Ir_3 on F-terminated Si(100)-(2×1), one F per dimer atom, lowest-energy structure found, surface reactions included by rev-vdW-DF2 (remark: the same calculation in r2SCAN+rVV10 missed its lab check; an atom lies within the surface; may include a change of the surface itself; it reacts with the surface, and a lower structure may well be missing) => binding energy per atom against isolated adatoms (positive if bound) 1.07 eV
amorphous multicomponent oxide with In, Ga and Zn cations in a mole ratio of 3:1:2, O atom (bonded to 1 In, 1 Ga and 2 Zn; 3.65 Å from the defect) at interstitial H (charge -1; as a hydroxyl; nearest metals Ga at 2.3 Å, In at 2.7 Å, In at 2.7 Å, Zn at 3.1 Å and In at 3.2 Å) by LAK on r2SCAN geometries (remark: such values missed their lab check; a learned potential made the glass; metals trap two of the electrons, and in HSE06 such forms are almost never as stable as charge +1; includes a lasting rearrangement of the glass) => quadrupole coupling C_Q of ¹⁷O 2.36 MHz
Cl-covered Si0.75Ge0.25(001) 2×1 surface, epitaxially strained by −1.0% to match Si, reaction GeH4(g) + Cl* → H* + GeH3Cl(g) (exchange with a surface group; the two bonds swap partners) at a surface Si atom, periodic surface cell, 2.36 nm² by RPBE//r2SCAN+rVV10 (remark: not checked against measurements; one random arrangement of the alloy) => adsorption energy before reaction (negative if bound) 0.11 eV, reaction energy (from the separated reactants to the separated products) 0.03 eV, reaction energy (from the separated reactants to the adsorbed products, before desorption) 1.01 eV, desorption energy of the gaseous product -0.98 eV
electron-impact dissociative attachment of WO2Br gas forming WOBr and O⁻ by B2GP-PLYP-D3(BJ)//ωB97X-D3(BJ) (remark: not checked against measurements) => thermochemical threshold energy at 0 K 5.94 eV